Calculated properties

According to SevenNet-0+D3(BJ) (machine-learned potential), cubic krypton (Kr) in Im-3m has an energy relative to fcc of 6.27 meV per atom.
At the rVV10 level, hexagonal xenon (Xe) in P63/mmc shows an energy relative to fcc of -0.04 meV per atom.
At the HSEsol level, hexagonal close-packed argon (remark: doubtful: it includes the strain energy of another functional's geometry) shows an energy relative to fcc of 0.14 meV per atom.